Simulation summary

Calculations on the (110) facet of ZrAlMoN3 (space group I4mm, No. 107) (4.3 Å slab) with GGA-PBEsol (remark: doubtful) yield an electronic DOS in a window of about ±0.2 eV centered on the Fermi energy of 0.571 states/eV per atom.